Computed values

- Nd2Cu2Hg [Cmmm]: DFT-r2SCAN crystallographic density D_x 9.05 g/cm^3, E_hull (compound itself excluded from the hull) 6 meV/atom, density of states at the Fermi level 0.80 per eV per atom
- Ti3MoGa2 [P-3m1]: DFT-r2SCAN fully quasi-harmonic mean linear thermal expansivity at T = 300 K computed with r2SCAN 8.6 ppm/K, degree of cancellation of the positive thermal expansivity contribution by negative-γ phonon modes at T = 300 K (r2SCAN meta-GGA) 0.00 %, min. directional CLTE (r2SCAN, 300 K) 7.8 ppm/K, r2SCAN linear thermal expansion coefficient (LTEC) along the direction of maximum expansion at 300 K 9.3 ppm/K
- FeCo3 [P-6m2]: revTPSS crystallographic density D_x 9.11 g/cm^3, density of states at the Fermi level 1.06 per eV per atom
- Cu5Cr2O10 [P-1]: r²SCAN+U crystallographic density D_x 4.80 g/cm^3, E_hull (compound itself excluded from the hull) 70 meV/atom
- (11-3) Y5Au2 surface [C2/c]: DFT-r2SCAN surface energy γ 1.17 J/m²
- Fe6Si2B [P-62m]: PBEsol+DMFT at 600 K with a fixed double counting magnetic-ion PDOS normalized to the total DOS at the poorer DMFT gap edge (0 when the gap is absent or determined by a wide band) 0.00 %
- Si5O(PO4)6 [R-3]: r²SCAN+rVV10 magnetic moment per atom 0.00 Bohr magnetons per atom
- RbFeSi2O6 [C2/c]: r²SCAN+U calculated direct band gap 2.87 eV
- Na6OTe2 [Fm-3m]: r²SCAN+rVV10 crystallographic density D_x 3.11 g/cm^3, E_hull (compound itself excluded from the hull) 62 meV/atom, atomization energy per atom 2.76 eV per atom
- MgB9N [R-3m]: diffusion Monte Carlo on cohesion (with LDA's fixed nodes) cohesive energy E_coh from diffusion quantum Monte Carlo 5.91 eV per atom
- Cs2Sr3I8 [C2/m]: r²SCAN+rVV10 magnetic moment per atom 0.00 Bohr magnetons per atom
- Fe15O16 [P1]: r²SCAN+U (remark: the magnetic order is undecided) magnetic moment per atom 0.06 Bohr magnetons per atom
- La3Pd4Ge4 [Immm]: ab initio molecular dynamics (r²SCAN, at a learned potential's melting point) mean atomic volume of the crystal at the computed melting point from first-principles molecular dynamics 22.40 Å³/atom
- (001) Al2VO5 surface [Cmcm]: r²SCAN+rVV10 surface energy γ 1.22 J/m²
- BaV3O8 [P2_1/m]: r²SCAN+U+rVV10 V/N 13.2 Å³/atom
- Mg3Ag7Hg2 [C2/m]: DFT-r2SCAN shear modulus 22 GPa, Young's modulus of elasticity 62 GPa